Q: What does DFT-r2SCAN give for a vanadium-on-Ti substitution in antiferrodistortive SrTiO3 (net spin 1 μB at charge 0 and 2 μB at charge -1) (remark: depends on the cell's size; may include a distortion of the host itself; this method missed its lab check)?
A: The acceptor ionization energy (0/-) is 2.03 eV and the E_CBM - E(0/-) is 0.27 eV.

Task: estimate the DFT-r2SCAN result for complex of one oxygen vacancy and 2 hydrogen atoms near the a-HfO2/a-SiO2 interface (1.2 Å into the amorphous HfO2 from interface 1) (remark: one site in one model; a nearby site is lower; a lower state of another sort isn't counted; a lower structure may be missing; not checked against measurements).
Answer: total detachment energy of 2 H to free atoms at unchanged charge state +2 5.14 eV and binding energy against dissociation into 2 free H atoms (positive = bound), at EF = EV + Eg/2 of amorphous HfO2 5.14 eV

Q: What does HSE06-D3(BJ)//r²SCAN+rVV10 give for the etch step *GeBr3 + HBr(g) → *GeBr3-Br + H (on 1 O) (HBr splitting its H-Br bond; once the site has reacted with 3 HBr) on bare rutile GeO2(110) (1.07 nm² cell) (remark: sensitive to the slab's thickness)?
A: The calculated energy gap Eg of the thin slab with its surface states prior to the reaction is 3.09 eV, the pre-reaction highest occupied energy level of the slab with respect to vacuum is -8.18 eV and the lowest unoccupied level of the slab relative to the vacuum level before reaction is -5.10 eV.

Task: estimate the r²SCAN+rVV10 result for an Mn atom at an interstitial site inside a suspended 2H-MoTe2 monolayer.
Answer: equilibrium charge state at midgap 0.00 e

Task: estimate the HSE06//r²SCAN+rVV10 result for the reaction HCl(g) → HCl(surface, split or whole) on (0001) surface of GaN, three quarters of its topmost gallium atoms capped by NH2 and the remainder by NH3, following adsorption of 7.6 HCl per square nanometer (1.05 nm² cell) (remark: not checked against measurements; a rebuilt layer, which a real surface needn't reach; the polar slab has an unscreened field).
Answer: average reaction energy from zero to this coverage -1.32 eV and average ΔE of reaction over the coverage range from 5.7 per nm² to the present coverage -1.01 eV

Q: What does r²SCAN+rVV10 give for a lone Sn ad-atom on Rh(111) (unreacted with the surface) (remark: this method missed its lab check; the slab's magnetism may be an artefact)?
A: The adsorption energy relative to the isolated gas-phase atom (positive = exothermic) is 4.93 eV.

Q: What does PBEsol ΔSCF on r²SCAN+rVV10 geometries give for a surface Hf atom (bonded to 4 O, and to N of the adsorbate; 1.0 Å below the adsorbate-free surface's top heavy atom) beside reacted SiH(NMe2)3 (split into C4H13N2Si (on Hf and O) and C2H6N (on Hf)) on bare monoclinic HfO2(001) (coverage 0.95 per nm²) (remark: its lab check passed, but had no case like this; the surface is metastable, as it has a lower form; other products may be lower; less sure for a transition metal in a compound)?
A: The ΔEB(Hf 4f7/2) relative to the substrate line is -0.21 eV.

Task: estimate the DD-PBE0 on HSE06 geometries result for Ca on Al's site next to S on N's site in wurtzite AlN (space group P63mc) (charge +1, spin 1/2, about Cs symmetry, nucleus: N with 3 Al at 1.83 to 1.85 Å and 1 Ca at 2.16 Å, 3.78 Å from the atom with the most spin, mean of 2 alike).
Answer: isotropic part of the nitrogen-14 hyperfine tensor 0.68 MHz, axial part b of the ¹⁴N hyperfine interaction (A∥ = a_iso + 2b) 1.18 MHz, ¹⁴N nuclear quadrupole coupling constant -1.16 MHz and N↑ − N↓ in the atom's Voronoi cell 0.022 electrons

Task: estimate the DFT-r2SCAN result for InGaZnO4 in the R3m structure with 11.1% Mn occupancy of the In positions (dopant density 1.4×10²¹ cm⁻³) (crystal with Ga and Zn in separate layers, periodic array of neutral dopants, at the undoped r2SCAN lattice) (remark: not checked against measurements).
Answer: mean lattice strain Δa/a on cell relaxation -0.277 %, stress-free strain along c -0.101 %, fractional change in lattice spacing normal to c if the supercell were relaxed -0.365 %, (Δa/a)/N_dopant -2.03 Å³ and calculated Eg(strained) − Eg(unstrained) for the dopant-induced lattice strain alone 0.028 eV

Q: What does r²SCAN ΔSCF on r²SCAN+rVV10 geometries give for an O atom (bonded to C, and to Ge of the surface) of intact adsorbed EtCOOH on clean (100) surface of germanium with p(2×2) ordering of buckled dimers (coverage 0.78 per nm²) (remark: less sure, as electrons probably drifted into a level that the hole pulls down)?
A: The binding energy Eb of the oxygen 1s level with respect to the vacuum level of the surface without adsorbates (calibrated to one measured line) is 537.86 eV.

Task: estimate the r²SCAN with semicore states result for an O atom (bonded to 1 Ga and 3 Zn at 1.86 to 2.11 Å) in amorphous ternary oxide containing gallium and zinc in a mole ratio of 1 to 1 (defect-free, quenched sample 6) (remark: such values missed their lab check; a learned potential made the glass).
Answer: oxygen-17 quadrupolar coupling C_Q -2.89 MHz

Task: estimate the HSE06 ΔSCF result for an O atom (bonded to 3 Al at 1.74 to 1.90 Å; 2.2 Å from the defect's centre; 3.0 Å into the amorphous Al2O3 from the interface at the Ga face (0001) of Al0.25Ga0.75N) at an O vacancy (charge 0; 3.6 Å into the amorphous Al2O3 from the interface at the Ga face (0001) of Al0.25Ga0.75N) in a stack of Al2O3 layer on the (0001) surface of Al0.25Ga0.75N (remark: atoms' shifts narrowly missed their lab check; one small model of the interface; the glass has partly ordered).
Answer: O 1s XPS peak shift toward higher binding energy from the average position inside the amorphous Al2O3 before the defect is introduced -0.49 eV

Q: What does DFT-r2SCAN give for a Ga atom (bonded to 5 O; 3.44 Å from the defect) at interstitial H (charge -1; as a hydroxyl; nearest metals Ga at 2.3 Å, Ga at 2.4 Å, In at 2.8 Å, In at 3.0 Å and In at 3.1 Å) in amorphous ternary oxide containing indium and gallium in a mole ratio of 3 to 1 (remark: not checked against measurements; a learned potential made the glass; it may ionize in a larger cell; metals trap two of the electrons, and in HSE06 such forms are almost never as stable as charge +1; without the cell's charged background, about 0.2 eV higher per unit of positive charge; with the core hole its sign may differ)?
A: The initial-state gallium 1s core-electron binding energy minus its mean value in the film without defects is 0.22 eV and the initial-state Ga 1s core-level shift (CLS) from the same atom's binding energy in the pristine structure is -0.02 eV.

Task: estimate the PBEsol ΔSCF on r²SCAN+rVV10 geometries result for a C atom (in C5H7NiO2; bonded to O and 2 C; one of 2 alike) of the adsorbed product of the step O-H* + Ni(acac)2 → O-Ni(acac)* + Hacac on α-cristobalite SiO2(101) with 4.9 Q³ silanols/nm² (coverage 0.61 per nm²) (remark: not checked against measurements; the product may have lower forms).
Answer: core-level C 1s binding-energy shift (relative to C bonded to O and 2 C in gaseous Ni(acac)2) 0.66 eV

Q: What does DFT-r2SCAN give for MgZnO2 (Pmc2₁) with 6.25% W substitution for Mg (1.3×10²¹ cm⁻³) (ordered alloy, periodic array of neutral dopants, at the undoped r2SCAN lattice, site symmetry m, no spin-orbit coupling) (remark: not checked against measurements; another form is close in energy, and other methods may prefer it)?
A: The calculated centroid of the lowest majority-spin in-gap impurity band above the VBM is 2.33 eV, the calculated bottom of the lowest-lying majority-spin impurity band within the bandgap, relative to the VBM is 1.96 eV, the calculated E_top − E_VBM of the lowest majority-spin in-gap impurity band is 2.41 eV, the electron filling of the lowest-lying majority-spin impurity band within the bandgap is 100 %, the localization on W of the lowest majority-spin impurity band in the gap is 54 % and the fraction on the neighbours of W of the lowest majority-spin impurity band in the gap is 17 %.

Task: estimate the RPBE result for an ordered alloy with Nb substituting for 1 of 16 Ru atoms in Ru (space group P6_3/mmc, #194) (neutral Ru15Nb cell of symmetry P-6m2, in tension along [0001], other stresses relaxed) (remark: not checked against measurements; earlier instabilities weren't tested; the pure host has one before its peak).
Answer: theoretical tensile strength, taken at the first true-stress peak 35.0 GPa, nominal tensile strain at the stress maximum 11.2 % and Δσ_ideal/σ_ideal(pure host) -12.0 %

Task: estimate the harmonic transition-state theory on RPBE//rev-vdW-DF2 result for the surface reaction C2H6* → C2H5* + H* over η2-CuAl(001) (Al/Cu termination, b < c < a setting) (remark: the reactant is unbound in this method, so this means little).
Answer: log10(k1/s⁻¹), forward step, T = 200 °C -3.8, log10(k1/s⁻¹), forward step, T = 300 °C -1.2 and log10(k1/s⁻¹), forward step, T = 400 °C 0.6

Task: estimate the DFT-r2SCAN result for Cd migration by the vacancy mechanism in Ta2AlC (space group P63/mmc) (on Al's site, paired with a vacancy of Al) (remark: not checked against measurements).
Answer: Eb(solute–vacancy), with Eb > 0 for attraction -0.04 eV

Task: estimate the G0W0@ωB97X-D3(BJ)//ωB97X-D3(BJ) result for gaseous RuH(PF3)2 (name: hydridobis(trifluorophosphine)ruthenium) (remark: not checked against measurements).
Answer: electron binding energy of occupied level 19, numbered downward from the highest with degenerate levels taken together 39.4 eV

Task: estimate the PBEsol ΔSCF on r²SCAN+rVV10 geometries result for a C atom (bonded to H and 2 C, and to Ir of the surface; C-C 1.44 to 1.48 Å, C-surface Ir 2.23 Å) of intact adsorbed RuCp2 on bare (111)-oriented iridium surface (coverage 0.98 per nm²) (remark: its lab check passed, but had no case like this; partly dissociated, with a bond stretched by over 18%; at best metastable, as a reacted form is lower).
Answer: BE(C 1s) relative to the Fermi edge with single-line experimental calibration 284.32 eV

Q: What does PBE0-D3(BJ) on r²SCAN+rVV10 geometries give for the reaction Si-CH3 + HBr → Si-Br + CH4 of one molecule with one Si-CH3 bond in organosilicate glass (SiCOH) with CH3/Si = 1/3 (Si30C10O55H30 model) (at one 1.84 Å bond picked for a low transition state, with the attacked Si bonded to 3 O and 1 C, and the leaving C to 3 H and 1 Si at angles of 111°, 111° and 111° to the bond) (remark: the same calculation in r2SCAN+rVV10 missed its lab check on reaction energies; the glass is a bond-switching model)?
A: The overall reaction energy from the separated molecule and glass to the reacted glass and gaseous by-product (negative if exothermic) is -0.97 eV.

Q: What does BEEF-vdW on rev-vdW-DF2 geometries give for an ordered monolayer of the phosphonic acid C4H11O3P (R-PO(OH)2 → RPO3* + H2, R = butyl) on bare Ag(111) (4.63 molecules per nm², 1 per cell) (remark: not checked against measurements)?
A: The energy of reaction per attached molecule starting from the unfunctionalised substrate and the gas (negative if downhill) is 0.61 eV and the bare-substrate work function is 4.64 eV.

Q: What does DFT-r2SCAN give for an extra Sb atom in amorphous WSi2 (relaxed from the largest voids, mean over sites) (remark: a learned potential made the glass)?
A: The q_Bader(Sb) at the lowest-barrier saddle point is -0.05 e, the volume assigned to antimony by Bader partitioning at the transition state of the lowest-activation-energy hop is 20.8 Å³, the atomic magnetic moment of Sb at the saddle of the minimum-barrier hop is 0 μB and the distance from Sb to its nearest atom at the easiest hop's saddle is 2.58 Å.

Q: What does HSE06-D3(BJ)//r²SCAN+rVV10 give for the reaction Sn* + 4 F* + 2 Si(CH3)3(OCH3)(g) → Sn vacancy + SnF2(OCH3)2(g) + 2 SiF(CH3)3(g) at a top Sn atom (originally bonded to 5 O and 1 F) on fluorinated (110)-oriented rutile SnO2 with a surface fluorine concentration of 9.3 atoms nm⁻² (1.29 nm² cell) (remark: r2SCAN+rVV10 missed its lab check on which materials etch; sensitive to the slab's thickness)?
A: The energy of the overall reaction per atom removed is 5.16 eV.

Task: estimate the r²SCAN on HSE06 geometries result for Nb on Zr's site next to Sr on Zr's site in monoclinic ZrO2 (space group P21/c) (charge 0, spin 1/2, about C1 symmetry, nucleus: Zr with 7 O at 2.03 to 2.48 Å, 2.04 Å from the atom with the most spin) (remark: this charge is never the stable one; the isotropic part is numerically unsure by about 3 MHz; the isotropic part lacks core polarization; in a test radical the isotropic part was over 25% off the all-electron value).
Answer: ⁹¹Zr Fermi contact term A_iso 12.2 MHz

Q: What does RPBE give for diffusion of the W vacancy along the (103)[010] symmetric tilt grain boundary in C11b WSi2 (remark: not checked against measurements)?
A: The ΔE_seg (reference: same defect in bulk WSi2, negative = segregation favored) is -0.78 eV.

Q: What does rev-vdW-DF2//r²SCAN+rVV10 give for initially bare GaAs(110), after adsorbing 1.5 Br per nm² (1.35 nm² cell) (remark: r2SCAN+rVV10 missed its lab check on level shifts)?
A: The change in the vacuum level from the unmodified surface, with potentials aligned deep in the slab is 0.38 eV.

Task: estimate the DFT-r2SCAN result for an O atom (bonded to 2 Ga and 1 Zn; to 3 Ga and 1 Zn without the defect; 3.97 Å from the defect) at an O vacancy (charge 0; the missing O was bonded to 3 Ga; nearest metals Ga at 1.5 Å, Ga at 1.7 Å, Ga at 2.4 Å, Ga at 3.1 Å and Ga at 3.4 Å) in amorphous ternary oxide containing gallium and zinc in a mole ratio of 5 to 1 (remark: not checked against measurements; a learned potential made the glass; with the core hole its sign may differ).
Answer: initial-state oxygen 1s core-electron binding energy minus its mean value in the film without defects 0.07 eV and initial-state O 1s core-level shift (CLS) from the same atom's binding energy in the pristine structure 0.23 eV

Q: What does LAK on r²SCAN geometries give for an O atom (bonded to 2 In and 1 Ga; 3.21 Å from the defect) at an O vacancy holding one H (charge +1; as H on metal; the missing O was bonded to 2 In and 2 Ga; nearest metals Ga at 1.9 Å, Ga at 2.2 Å, In at 2.4 Å, In at 2.4 Å and Zn at 3.5 Å) in In-Ga-Zn oxide (amorphous, 2:3:1 metal atomic ratio) (remark: such values missed their lab check; a learned potential made the glass)?
A: The oxygen-17 quadrupolar coupling C_Q is 3.42 MHz.

Task: estimate the DFT-r2SCAN result for a freestanding 1.24-nm-thick (010)-oriented thin film of TiSi2 (space group Fddd, #70) (with a the shortest axis and c the longest, 18 atomic layers, both faces Si-terminated and cut 0.72 Å above the next Ti layer, with 4.9 H atoms/nm² adsorbed in an ordered layer on the top face, 300 K, current along [100]) (remark: not checked against measurements).
Answer: Sharvin conductance per unit width with EF shifted by -0.2 eV 8.43 G₀/nm, Sharvin conductance per unit width with EF shifted by -0.1 eV 7.97 G₀/nm, Sharvin conductance per unit width with EF shifted by +0.1 eV 7.48 G₀/nm and Sharvin conductance per unit width with EF shifted by +0.2 eV 7.11 G₀/nm

Task: estimate the r²SCAN+rVV10//rev-vdW-DF2 result for the reaction Si3H8* → SiH3SiHSiH3* + H* on Si-terminated PtSi(011) (axes b < a < c) precovered with 5.1 F per nm² (1.58 nm² cell) (remark: the same calculation in rev-vdW-DF2 missed its lab check on clean surfaces' barriers; it may split as it lands).
Answer: activation energy (Ea) relative to the adsorbed reactant state 0.39 eV

Q: What does RPBE on rescaled r²SCAN geometries give for a pair of substitutional Al and Cl atoms on the Mo sublattice of Mo (space group Im-3m, #229) (108-site supercell, 3.23 Å apart, on lattice sites 3.15 Å apart, sharing 2 host neighbours) (remark: the same calculation in r2SCAN missed its lab check on indium's pairs in Cu and Ag; may not be converged with the k-mesh)?
A: The pair binding energy (positive when binding is favorable) is -0.089 eV.